Simulation summary

Cu2BeGeTe4 (space group I-4) by r²SCANh -> lowest optical phonon frequency at Γ 65 cm⁻¹, highest zone-centre vibrational wavenumber excluding the longitudinal-optical (LO) shift 442 cm⁻¹
MgFeCr4O8 (space group F-43m) by r²SCAN+U -> lowest optical phonon frequency at Γ 154 cm⁻¹
ZnYCsTe$_3$ (space group Cmcm, no. 63) by r²SCAN+rVV10 -> lowest optical phonon frequency at Γ 30 cm⁻¹, highest optical phonon frequency for q → 0 including the nonanalytic term 203 cm⁻¹, dielectric factor 1/ε∞ − 1/ε0 in the Fröhlich coupling 0.0755
Ti$_3$SiN$_2$ (space group P6$_3$/mmc, no. 194) by r²SCAN -> lowest optical phonon frequency at Γ 93 cm⁻¹, highest zone-centre vibrational wavenumber excluding the longitudinal-optical (LO) shift 593 cm⁻¹